First-principles data

| Crystal | Space group | Case | Theory | Remark | E_surf [J/m^2] |
|---|---|---|---|---|---|
| intermetallic Zr4TiZn | Cmmm | (1 0 0)-oriented surface, 10.8 Å thick film | HISS | doubtful: it includes the strain energy of another functional's geometry | 1.6 |
| Ti6Al2C | Fm-3m | (111) surface, 14.1 Å film | SevenNet-0 (machine-learned potential) | - | 1.6 |
| intermetallic Nb4V2Mo3 | P-3m1 | (10-10)-oriented surface, 3.9 Å thick film | hybrid DFT (HSE06) | doubtful: it includes the strain energy of another functional's geometry | 2.8 |
| La3CSb | P63/mmc | (10-10)-oriented surface, 12.1 Å thick film | hybrid DFT (HSE06) | doubtful: it includes the strain energy of another functional's geometry | 0.5 |
| Mg3Y3Au2Ga | P-62m | (10-10) surface, 13.1 Å film | DFT (r2SCAN) | - | 1.3 |
| BaCaAs2 | P-6m2 | (11-20) surface, 14.2 Å film | DFT-LDA | doubtful: it includes the strain energy of another functional's geometry | 0.8 |
| Zr4AsN2S | P-6m2 | (11-20)-oriented surface, 5.1 Å thick film | PET-OMat-S (machine-learned potential) | - | 1.5 |
| Sr2AlGeAs | P21/m | (1 0 0)-oriented surface, 14.6 Å thick film | optB88-vdW | doubtful: it includes the strain energy of another functional's geometry | 0.5 |
| Ga3NPSb | Cm | (0 1 0)-oriented surface, 3.7 Å thick film | DFT (r2SCAN) | - | 0.4 |
| La5IrGa2 | Pbam | (010) surface, 6.0 Å film | SevenNet-0 (machine-learned potential) | - | 0.6 |
| Ti3AsSe3 | P63/m | (10-10) surface, 8.5 Å film | DFT-LDA | doubtful: it includes the strain energy of another functional's geometry | 1.1 |
| intermetallic Ti2PdCu2Zn2 | R-3m | (10-11)-oriented surface, 10.8 Å thick film | DFT (PBEsol) | - | 2.3 |
| RuZn3 | I4/mmm | (100) surface, 3.7 Å film | DFT (PBEsol) | - | 1.7 |
| TlTaSe3 (thallium tantalum selenide) | Pnma | (0 0 1)-oriented surface, 22.1 Å thick film | hybrid DFT (HSE06) | - | 0.1 |
| In3BiSe (indium bismuth selenide) | P21/m | (0 1 0)-oriented surface, 8.9 Å thick film | DFT (PBEsol) | - | 0.3 |
| intermetallic Mn3Co | P63/mmc | (0001)-oriented surface, 7.8 Å thick film | DFT (PBEsol) | - | 3.2 |
| HgZn2O3 (mercury zinc oxide) | Fdd2 | (0 1 0)-oriented surface, 15.3 Å thick film | r²SCAN+SOC | doubtful: it includes the strain energy of another functional's geometry | 0.7 |
| Ni3Ge (nickel germanide) | Pmmn | (0 0 1)-oriented surface, 8.6 Å thick film | hybrid DFT (HSE06) | doubtful: it includes the strain energy of another functional's geometry | 1.6 |
| α-La2WO6 | - | (0 1 0)-oriented surface, 8.8 Å thick film | DFT (PBEsol) | - | 0.6 |
| BaLaZn2Si2 (barium lanthanum zinc silicide) | P-3m1 | (11-20)-oriented surface, 8.5 Å thick film | MS-PBEl | doubtful: it includes the strain energy of another functional's geometry | 1.0 |
| intermetallic Au6Ag5Cu | Immm | (0 0 1)-oriented surface, 12.1 Å thick film | EAM (force field) | - | 1.0 |
| NpPd2Ge2 (neptunium palladium germanide) | I4/mmm | (1 0 0)-oriented surface, 4.1 Å thick film | DFT (r2SCAN) | doubtful: it includes the strain energy of another functional's geometry | 1.2 |
| LaRhNiSnSb | P4/nmm | (1 0 0)-oriented surface, 4.4 Å thick film | hybrid DFT (HSE06) | doubtful: it includes the strain energy of another functional's geometry | 1.0 |
| intermetallic Ba3Mg2 | P4/mmm | (1 0 1)-oriented surface, 4.2 Å thick film | DFT (r2SCAN) | - | 0.5 |
| MgCd4S3Te2 | I-4m2 | (1 0 0)-oriented surface, 4.3 Å thick film | r²SCAN+D3(BJ)-ATM | - | 0.4 |
| intermetallic BaPtPdIn2 | P4/nmm | (1 0 0)-oriented surface, 4.7 Å thick film | hybrid DFT (HSE06) | doubtful: it includes the strain energy of another functional's geometry | 0.6 |
| K2IrBr6 | Fm-3m | (111) surface, 5.9 Å film | DFT (PBEsol) | - | 0.1 |
| intermetallic Sc3Co2Zn | P4/mmm | (1 0 1)-oriented surface, 8.9 Å thick film | DFT (PBEsol) | - | 2.1 |
| intermetallic Y2ZrIr3 | P63/mmc | (10-10)-oriented surface, 14.6 Å thick film | DFT (PBEsol) | - | 2.0 |
| AlB2 (aluminum boride) | P6/mmm | (11-20)-oriented surface, 9.0 Å thick film | SevenNet-0 (machine-learned potential) | - | 1.4 |
| intermetallic Ta2Mo | P-3m1 | (11-20)-oriented surface, 9.1 Å thick film | EAM (force field) | - | 2.1 |
| BaPd2Al5 | Immm | (010) surface, 18.3 Å film | DFT (r2SCAN) | - | 1.2 |